Calculated properties

Formula & Symmetry & Case & Method & Remark & Result \\
\hline
surface reaction SiHCl$_3$_ad → SiHCl$_2$_ad + Cl_ad on Si-terminated MoSi$_2$(112) (tetragonal phase) in the presence of 14.5 coadsorbed F per nm² & - & supercell area of 1.24 nm² & optB88-vdW//rev-vdW-DF2 & the same calculation in rev-vdW-DF2 missed its lab check on clean surfaces' barriers; the layer has a lower arrangement that the search missed; the surface itself rearranges; the layer rearranges into a higher form than its reference, and a lower one may exist; may include a further rebuilding of the surface & saddle-point energy with respect to the gaseous reactant 2.58 eV; E$_{TS}$(covered) − E$_{TS}$(clean), both relative to the gas phase 2.44 eV \\
low-cristobalite SiO$_2$(101) (single-silanol coverage: 4.9 nm⁻²) & - & band of the Si-O stretch of OH bonded to Si (mixed with the motion of the slab's own bonds; bend of OH bonded to Si; the higher in wavenumber of 2 such; 3 modes per cell) at the reacting site before the step O-SiMe3* + [AlMe2(OiPr)]2 → O-Al2Me3(OiPr)2* + SiMe4 (earlier: SiMe3(NMe2) binds at O-H and loses NMe2 as HNMe2), 1.6 nm² surface cell & rev-vdW-DF2 & - & ⟨d⟩ of the stretching bonds 1.640 Å \\
Sb_i in amorphous TiB$_2$ & - & atom relaxed after insertion at the largest voids, unweighted mean over sites & r2SCAN & a learned potential made the glass & electrons lost by Sb at its resting site (Bader analysis) 0.03 e; Bader volume of Sb at rest 19.8 Å3; local moment on the Sb atom at its resting site 0 μ_B; shortest interatomic distance from Sb after relaxation 2.35 Å \\
bulk LaF3 & P-3c1 & etch reaction LaF3(s) + 2 Hacnac(g) → LaF(acnac)2(g) + 2 HF(g) (acnac = 4-iminopent-2-en-2-olate) & HSE06-D3(BJ)//r²SCAN+rVV10 & only r2SCAN+rVV10 has a lab check's verdict & overall ΔE per removed atom 4.44 eV \\
W/o-Hf$_{0.5}$Zr$_{0.5}$O$_2$/W stack in short circuit ((001)-oriented Pca2_1 film, (110)-oriented metal) & - & 8 cation planes thick, ordered alloy, bcc W strained to fit the film, abrupt single-domain model, polarization counted from cubic fluorite, with 1/2 O added and 1/2 H added for each outermost cation at its top interface, at the top electrode & TASK on r²SCAN+rVV10 geometries & the same calculation in r2SCAN+rVV10 missed its lab check; includes any change in the interface's bonding & ferroelectric modulation of the electron barrier height (polarisation away from minus towards the electrode) -0.03 eV \\
α-aluminum oxide & - & N dopant on an O site (NO), net spin moment: 0 μB for charge +3, 1 μB for charge +2 & DD-r²SCAN & it has rearranged away from the named sites; a lower electronic state was found; such barriers missed their lab check, and real ones can be far lower & Marcus electron-capture barrier, q = +3 0.99 eV; classical activation energy for hole capture at charge +2, from the CC diagram 0.26 eV; hole capture barrier from Marcus theory (initial charge state +2) 0.35 eV \\
monoclinic hafnia & P2$_1$/c & Ca–Cu complex ($\mathrm{Ca_{Hf}}$–$\mathrm{Cu_{i}}$), charge 0, spin 1/2, about C1 symmetry, nucleus: Hf with 7 O at 2.00 to 2.27 Å, 3.74 Å from the atom with the most spin & HSE06 & hardly checked against measurements for such a metal; the isotropic part lacks core polarization & ¹⁷⁷Hf A-tensor eigenvalue of smallest magnitude 3.38 MHz; principal component of A(¹⁷⁷Hf) with the second-largest magnitude 3.45 MHz; largest-magnitude principal value of the ¹⁷⁷Hf hyperfine tensor 5.73 MHz \\
first transition state in the aqueous cleavage of the Si-O bond of SiH2(SiH3)-OH (a cluster model of silicon) by acid hydrolysis with H3O⁺ & - & 3 further explicit waters, etchant at 1 mol/L, associative path; at this point: Si-O forms and H transfer & ωB97M-V/SMD//B3LYP-D4 & - & Si(central)–O(leaving) Wiberg index 0.60; intrinsic atomic orbital (IAO) charge on the Si center 0.81 e; net atomic charge of the leaving O from IAO population analysis -0.79 e; Wiberg bond index of the forming Si–O bond 0.11 \\
w-aluminum nitride & - & Ca–Ti complex (CaAl–TiAl), charge -1, spin 1/2, about Cs symmetry, nucleus: Ti with 4 N at 1.90 to 2.05 Å, part of the defect and with the most spin & r²SCAN on HSE06 geometries & - & Voronoi atomic spin population ρ 0.848 electrons \\
gaseous Cu(nacnac)(NCMe)⁺ & - & doublet, rearranged, cation of: (acetonitrile)(N,N'-dimethyl-2,4-pentanediiminato)copper & ωB97X-D3(BJ) & - & q$_{Hirshfeld}$(Cu) 0.38 e; Hirshfeld ρ$_s$(Cu) 0.04 \\
reaction Ru(dmbd)(CO)3* → Ru(CH3C(CH2)C(CH2)CH2)(CO)3* + H* on Al-terminated RuAl(100) precovered with 1.9 CH3CH(CH2)CH3 per nm² & - & 1.61 nm² cell, dmbd: 2,3-dimethylbutadiene & rev-vdW-DF2 & DFT didn't follow the whole path & d(C–H) at the transition state for the bond being cleaved 1.83 Å; TS imaginary mode frequency with a frozen slab (absolute value) 565 cm-1; net charge on the adsorbate at the saddle point (Bader partitioning) -3.55 e; E$_{ZPE}$(TS) − E$_{ZPE}$(IS) -0.20 eV \\
a-InGaZnO (In:Ga:Zn = 4:1:1) & - & O atom (bonded to 2 In, 1 Ga and 1 Zn at 1.88 to 2.20 Å), defect-free quenched configuration #7 & LAK on r²SCAN geometries & such values missed their lab check; a learned potential made the glass & nuclear quadrupole coupling constant C_Q of ¹⁷O -1.86 MHz \\
a-InGaZnO (In:Ga:Zn = 2:1:2) & - & O atom (bonded to 2 In and 1 Ga at 1.83 to 2.15 Å) (the lower in coupling of 2 such), defect-free quenched configuration #7 & r²SCAN with semicore states & such values missed their lab check; a learned potential made the glass & nuclear quadrupole coupling constant C_Q of ¹⁷O 4.26 MHz \\
interstitial H in amorphous In-Ge-O with an In/Ge atomic ratio of 5/1 & - & - & DD-PBE0 & a learned potential made the glass; not checked against measurements & sample-to-sample standard deviation of the transition level ε(+1/-1) between the lowest-energy sites of the respective charge states, with only the hydride counted at q = -1 0.16 eV \\
the product complex of the gas-phase protolysis Rh(Me-amd)(CO)2 + N2H4 → Rh(NH2NH)(CO)2 + HMe-amd & - & singlet; HMe-amd: N,N'-dimethylacetamidine, Me-amd: N,N'-dimethylacetamidinate & ωB97X-D3(BJ) & - & r(H–N) for the bond made in the reaction 1.05 Å; Mayer bond order of the new H–N bond made by the reaction 0.87 \\
amorphous In-Ga-Zn oxide (In:Ga:Zn = 1:3:6) & - & O atom (bonded to 1 Ga and 3 Zn; 3.38 Å from the defect) at an O vacancy (charge 0; the missing O was bonded to 1 Ga and 3 Zn; nearest metals Ga at 1.6 Å, Zn at 1.7 Å, Zn at 1.8 Å, Zn at 2.7 Å and Zn at 3.0 Å) & LAK on r²SCAN geometries & such values missed their lab check; a learned potential made the glass & nuclear quadrupole coupling constant C_Q of ¹⁷O -2.73 MHz \\
ordered Hf$_{0.5}$Zr$_{0.5}$O$_2$ & Pc & C–Ti complex (CO–TiHf), polar orthorhombic phase, Hf and Zr in alternate (001) planes, charge -1, spin 1/2, on the O site with 2 Hf and 1 Zr at a mean 2.11 Å, about C1 symmetry, nucleus: Ti with 1 C at 1.90 Å and 6 O at 2.06 to 2.42 Å, part of the defect, 1.9 Å from the atom with the most spin & DD-PBE0 on HSE06 geometries & transition-metal guests' couplings missed their lab check; this charge is never the stable one; the orbital term is left out, and may be large & ⁴⁷Ti anisotropic hyperfine coupling b (A∥ = a + 2b) 2.27 MHz \\
amorphous InGaZnO4 (cooled at 270 K/ps) & - & H atom (neighbours Ga at 1.76 Å (which has 5 O), In at 2.02 Å (5 O); nearest O at 2.46 and 2.56 Å) at an O vacancy with one H 3.6 Å away (charge -1; as H on metal; the missing O was bonded to 2 In and 1 Ga; the metals nearest to the vacant site are Zn at 1.5 Å, In at 1.9 Å, Zn at 2.1 Å, Zn at 2.6 Å and Ga at 3.0 Å) & LAK on r²SCAN geometries & such values missed their lab check, which had only other elements; a learned potential made the glass; metals trap two of the electrons, and in HSE06 such forms are almost never as stable as charge +1; includes a lasting rearrangement of the glass & nuclear quadrupole coupling constant C_Q of ²H 0.062 MHz; asymmetry parameter η of the electric field gradient tensor 0.03 \\
bixbyite indium(III) oxide & Ia$\bar{3}$ & Ti–vacancy complex (TiIn–VIn), net charge -2, on 6-fold In (In–O distance 2.18 Å) and 6-fold In (In–O distances 2.13 to 2.23 Å) sites & r2SCAN & such values missed their lab check & initial-state O 1s BE shift vs. pristine bulk (one atom, 3.2 Å from defect center) -0.73 eV; initial-state O 1s BE shift vs. pristine bulk (one atom, 3.6 Å from defect center) -0.58 eV; O 1s ΔBE (initial state, defective minus perfect crystal, 2-atom average at 3.9 Å from the defect center) -1.59 eV \\
Dy2O3 & Ia-3 & interstitial B & HSE06 & - & closest boron–oxygen distance, charge state -2 1.44 Å; closest boron–oxygen distance, charge state -3 1.50 Å \\
4H-SiC (P63mc) with Tl on 2.78% of the C sites (1.3×10²¹ cm⁻³) & - & periodic array of neutral dopants, site beside 4 Si (hexagonal), at the undoped r2SCAN lattice, site symmetry 3m, no spin-orbit coupling & r2SCAN & not checked against measurements; another form is close in energy, and other methods may prefer it; one dopant per cell can't show mixed charge states & number of free carriers per dopant atom in the host bands 0.00 \\
Si(001)-2×1 slab with Ge as its top layer and no other adsorbates & - & reaction BCl* → B* + Cl* (decomposition of an adsorbed fragment; the group's Cl moves to a surface Ge atom that is two bonds from its site) bridging the two atoms of one dimer (Ge and Ge), cell area 2.36 nm² & rev-vdW-DF2//r²SCAN+rVV10 & not checked against measurements; a state with two lone dangling bonds may have a lower, spin-polarized form; the reference surface isn't in its lowest form & E$_{rxn}$ 0.95 eV \\
the reaction Mo((CH3)3CN)2(N(CH3)2)2* → Mo((CH3)3CN)2(N(CH3)2)* + N(CH3)2* on Mo(321) precovered with 7.8 O per nm² & - & 1.67 nm² cell & harmonic transition-state theory on optB88-vdW//rev-vdW-DF2 & the same calculation in rev-vdW-DF2 missed its lab check on clean surfaces' barriers; the layer rearranges into a higher form than its reference, and a lower one may exist; may be too fast, as any rise to the separated fragments isn't counted & log10(reaction probability per collision from the gas) at 300 °C, site blocking by the layer ignored 0.0 \\
reaction AlH3(N(CH3)3)* → AlH3* + N(CH3)3* on Al-terminated Al3Ti(110) precovered with 3.6 CH3CH(CH3)O per nm² & - & supercell area of 1.4 nm² & RPBE//rev-vdW-DF2 & the layer rearranges into a higher form than its reference, and a lower one may exist; the barrier may be far too high, as the top wasn't joined to the reactant; no saddle, as the path falls straight to the products; the reactant is unbound in this method, so this means little & energy of the highest point on the proposed path relative to the adsorbed reactant 0.14 eV \\
O-covered Nb(110) at a coverage of 4.3 O atoms/nm², starting from the clean surface & - & 0.92 nm² supercell & r²SCAN+rVV10 & - & mean Bader charge before modification of surface Nb bonded to 1 O of the added atoms -0.10 e; Q$_{Bader}$ (mean, after modification) of surface Nb bonded to 1 added O 0.24 e; average initial length of the Nb–Nb back bonds left unbroken by the modification, for surface Nb atoms that bond to 1 added O 2.827 Å; mean bond distance from surface Nb carrying 1 added O to its back-bonded Nb neighbours, intact bonds, after modification 2.830 Å \\
clean Si(100)-p(2×2) with buckled dimers & - & surface Si atom (bonded to 3 Si, and to O of the adsorbate; 0.4 Å below the adsorbate-free surface's top heavy atom; one of 2 alike) beside intact adsorbed MoO2Cl2, surface concentration Γ = 0.85 nm⁻² & HSE06 ΔSCF on r²SCAN+rVV10 geometries & its lab check passed, but had no case like this; at best metastable, as a reacted form is lower & E$_B$(Si 2p3/2) (adsorbate-free surface E$_{vac}$ = 0, calibrated to one experimental line) 105.13 eV; Si 2p3/2 binding energy shift relative to the substrate peak 0.83 eV \\
thermal ALD of Ru on Ru(10-11) from Ru(Me-amd)2(CO)2, then N2H4 & - & doses: 10 Pa for 2 s then 100 Pa for 10 s, with 5 s purges, Me-amd: N,N'-dimethylacetamidinate & a mean-field microkinetic model on rev-vdW-DF2 (worse than guessing on published processes) & this model missed its lab check; the precursor already loosens a ligand as it lands; the model has no sink for the precursor's carbon, so any that stays limits growth; no growth of Ru, with solid C favoured; that may be false, as this functional puts deposition too far uphill & net Ru deposition per ALD cycle at 200 °C 0.00 atoms/nm² \\
oxygen vacancy in amorphous mixed In–Zn oxide, metal ratio In:Zn = 1:2 & - & 156-atom supercell, sample 5 & r²SCAN + transition-state theory & a learned potential made the glass; not checked against measurements; corrected for the glass's own relaxation & activation energy of the defect diffusion coefficient, charge +2, 100–400 °C 1.25 eV; log10 D$_0$ (cm²/s), q = +2, 100–400 °C -0.5 \\
single copper adatom on the (111) surface of platinum with quarter-monolayer iodine coverage & - & - & PBEsol & the added element's arrangement is assumed & closest Pt separation at the diffusion saddle point (lowest-barrier hop) 2.49 Å; adatom height at the transition state of the easiest hop, relative to the clean surface's outermost atom -0.24 Å; Bader charge in the transition state (TS) of the easiest hop 0.35 e; adatom spin moment magnitude (Hirshfeld) at the lowest-barrier hopping saddle point 0.00 μ_B \\
zinc telluride & F$\bar{4}$3m & (112) antiphase boundary, after in-plane rigid-body translation from the ideal structure, average of two inequivalent boundaries & r2SCAN & not checked against measurements & planar fault energy 1329 mJ/m² \\
Pd/Cu(100) (single adatom) & - & - & PBEsol & the same calculation in r2SCAN+rVV10 missed its lab check on metal adatoms & adsorption energy relative to the free atom (negative = bound) -3.917 eV \\
Sn substituting for Si near the interface of SiO$_2$ on Si$_3$N$_4$ & - & distance to interface 2 = 1.2 Å, in a-SiO$_2$, nearest neighbors 1 × N, 3 × O & r2SCAN & one site in one model; shallow levels aren't counted & equilibrium trap charge state with E$_F$ at E$_v$ of a-Si$_3$N$_4$ 0.00 e; equilibrium defect charge in the n-type limit, E$_F$ = E$_C$ of amorphous Si$_3$N$_4$ -2 e \\